DFT results

According to MACE-MPA-0 (machine-learned potential), Ga2AlN2Sb in P3m1, No. 156 has a formation energy of -0.42 eV per atom. According to HSE12s+SOC, the Ba-Rh-Cu compound BaRhCu2 in R3m, No. 160 has a computed band gap of 0.00 eV. At the LDA level, Co2HfSi2 in I4/mmm shows a volume of 12.6 Å³ per atom. At the r²SCAN+rVV10 level, PbSnS2 (lead tin sulfide) in P21/m, No. 11 shows a formation energy of -0.64 eV per atom. According to SevenNet-l3i5 (machine-learned potential), the Ca-La-Pd-Zn compound CaLaPdZn2 in Imm2, No. 44 (+2.4% equibiaxial strain in (100)) has a volume of 23.8 Å³ per atom. According to r²SCAN, AlGa3Si2O10 in Pnn2 has a mean distance from Ga to its 5 nearest neighbours of 1.927 Å. At the HSE06 level, Y6In2O (yttrium indium oxide) in Fm-3m, No. 225 shows a computed band gap of 0.00 eV. At the r²SCAN+rVV10 level, Nb3V3AlSn in R3 shows a volume of 16.3 Å³ per atom. At the PBEsol level, SrSbBiO6 in P312, No. 149 (uniaxial [11-20] strain of +3%) shows an energy relative to the unstrained cell of 5.624 meV/atom and a uniaxial stress, positive in tension of 4.051 GPa. At the LDA level, KLiCdS2 (potassium lithium cadmium sulfide) in I-4m2, No. 119 shows a computed band gap of 1.89 eV. According to PET-OMAD-S (machine-learned potential), Mg3ZnO4 (magnesium zinc oxide) in Pmmm, No. 47 (+2.4% equibiaxial strain in (001)) has an energy relative to the unstrained cell of 11.93 meV/atom and a mean in-plane stress, positive in tension of 8.006 GPa. At the PBEsol level, WVTe4 in P-6m2 (remark: doubtful: it includes the strain energy of another functional's geometry) shows a formation energy of -0.13 eV per atom.